HSE06 on r2SCAN geometries gives heavily selenium-doped GaAs (F-43m, 1.4×10²¹ dopant atoms/cm³ on 6.25% of the arsenic sites) (neutral dopants on a regular lattice, r2SCAN cell of the dopant-free crystal, SOC off) (remark: not checked against measurements) a doping-induced valence band edge shift (aligned at the host cores) of -0.123 eV, an unfolded weight at the valence band edge Ev of 98 %, a Se contribution to the valence band maximum of 3.4 %, a change in CBM energy due to doping, with the host atom cores as reference of -0.185 eV, a remaining spectral weight at the bottom of the conduction band of 97 % and a Se character of the CBM of 3.6 %.
RPBE//rev-vdW-DF2 predicts that Co3Si (P63/mmc) has a formation energy of -0.22 eV/atom.
optB88-vdW//rev-vdW-DF2 gives MoCl(ads) + H(ads) → Mo(ads) + HCl(ads) on Si-terminated Mo5Si3(110) (remark: the same calculation in rev-vdW-DF2 missed its lab check; the saddle is mainly another motion than the bond's breaking) a reaction barrier referenced to the separately adsorbed reactants of 2.53 eV.
r2SCAN meta-GGA gives interstitial N at the coincidence interface of Al3Sc(111) with Ti(0001) (one solute atom per 0.87 nm², matched at 1:4 surface cells, rotated by 0°, Ti strained by -1.6% and -1.6%) (remark: not checked against measurements; an idealized interface, with no sites tried inside the Ti; a lower, rearranged form isn't counted; the conductor would break within itself first) a free-surface segregation energy from an interstitial site in bulk Al3Sc (negative if bound) (solute on the Ti fracture surface) of -2.32 eV.
GGA-PBEsol gives anatase TiO2 co-doped with 1 La and 1 P on Ti sites per 8 formula units (lowest-energy configuration found, relaxed to zero stress, space group P1, parent anatase axes with a ≤ b, single domain at 0 K and constant strain) (remark: the same calculation in r2SCAN+rVV10 missed its lab check; the anatase cell is probably only metastable; the anatase cell is partly reconstructed) an average static dielectric constant of 23.5, a static dielectric tensor component εaa of 27.1, an εb(0) of 27.0 and an εc(0) of 16.4.
rev-vdW-DF2//r2SCAN+rVV10 predicts that the ligand transfer O* + SiF4 → O-SiF3* + F*, which hands F to a top Al atom (originally bonded to 3 O) on a-Al2O3 surface, no adsorbates (simulation cell with a 1.11 nm² cross-section parallel to the surface) (remark: not checked against measurements; one patch of a glass that a learned potential made) has a ΔE_ads before reaction (negative if bound) of -1.81 eV, a reaction energy relative to the separated reactants of -1.90 eV and an energy of reaction at the most stable site found, referenced to the separated reactants of -1.99 eV.
transition-state theory on HSE06-D3(BJ)//r2SCAN+rVV10 gives (2,4-dimethylpentadienyl)(ethylcyclopentadienyl)ruthenium adsorbed on a full inhibitor layer of acetic acid (bound by AcOH + OH* → C2H3O2* + H2O; 3.4 per nm²) on amorphous SiO2 with 4.1 OH per nm² (1.45 nm² cell) (remark: not checked against measurements; crowded by its periodic images; one patch of a glass that a learned potential made; the slab has a lower form; with estimated vibrations) an Arrhenius activation energy of molecular desorption at 250 °C of 0.68 eV, a log10(k_des/s⁻¹) for molecular desorption at 150 °C of 10.7 and a log10(k_des/s⁻¹) for molecular desorption at 250 °C of 12.3.
r2SCAN meta-GGA gives an In atom (with a share of the trapped electrons; neighbours O at 2.14, 2.29 and 2.37 Å; H at 2.16 Å; nearest metal In at 2.96 Å; 1.62 Å from the defect) at an O vacancy holding one H (charge -1; as H on metal; the missing O was bonded to 3 In; nearest metals In at 1.6 Å, In at 2.1 Å, In at 2.2 Å, Ga at 2.9 Å and Ga at 3.5 Å) in a-InGaZnO4 (cooling rate 3 K/ps) (remark: such values missed their lab check, which had only other elements; a learned potential made the glass; metals trap two of the electrons, and in HSE06 such forms are almost never as stable as charge +1) a ¹¹⁵In quadrupolar coupling constant C_Q of -406 MHz and a quadrupole asymmetry parameter η of 0.39.
HSE06 on r2SCAN geometries predicts that an In atom (bonded to 5 O; 2.84 Å from the defect) at interstitial H (charge +1; as a hydroxyl; nearest metals In at 2.7 Å, In at 2.7 Å, In at 2.8 Å, In at 2.8 Å and In at 2.9 Å) in In-Ga-Zn oxide (amorphous, 10:1:1 metal atomic ratio) (remark: such values missed their lab check, which had only other elements; a learned potential made the glass) has a ¹¹⁵In quadrupolar coupling constant C_Q of 206 MHz.
r2SCAN+rVV10//rev-vdW-DF2 predicts that H atom transfer from adsorbed CH3CCH to the Al-terminated Al3Ti(110) surface, leaving CH3CC* (remark: the same calculation in rev-vdW-DF2 missed its lab check) has an energy barrier for the surface reaction from the adsorbed initial state of 0.96 eV and an ETS relative to the gas-phase reactant of -1.21 eV.
r2SCAN+rVV10 predicts that a free-standing (011) slab of polar orthorhombic (Pca21) HfO2 with 8 cation layers (polar c axis, coverage of 3 H2O per 37 Å² on each face) (remark: not checked against measurements) has an average bond length in cation layer 7 from the positive polar surface of 2.119 angstrom and an average bond length in cation layer 8 from the positive polar surface of 2.113 angstrom.
unimolecular rate theory on ωB97M-V//PBE0-D3(BJ) predicts that gaseous AlF (10 Pa in a N2 background of 100 Pa) (remark: this method missed its lab check on main-group rates) has a decadic logarithm of the maximum total rate coefficient for single-step unimolecular decomposition in s⁻¹ at 100 °C of -87.6, a decadic logarithm of the maximum total rate coefficient for single-step unimolecular decomposition in s⁻¹ at 200 °C of -67.6, a decadic logarithm of the maximum total rate coefficient for single-step unimolecular decomposition in s⁻¹ at 300 °C of -54.7 and a decadic logarithm of the maximum total rate coefficient for single-step unimolecular decomposition in s⁻¹ at 400 °C of -45.6.